{"formula": "tetragonal In₂GaPSb₂", "sg": "I4̄m2", "xc": "r2SCAN+SOC", "remark": "doubtful: it includes the strain energy of another functional's geometry", "ΔH_f [eV/atom]": -0.24}
{"formula": "Ir2Sn", "sg": "Pnma", "xc": "HSE06 hybrid DFT", "ΔH_f [eV/atom]": -0.09}
{"formula": "orthorhombic CaCoO₂", "sg": "Cmmm", "xc": "SCAN+rVV10", "remark": "doubtful: it includes the strain energy of another functional's geometry", "ΔH_f [eV/atom]": -2.15}
{"formula": "tetragonal TiRhPtZn", "sg": "I4̄m2", "xc": "MACE-MPA-0 (machine-learned potential)", "ΔH_f [eV/atom]": -0.82}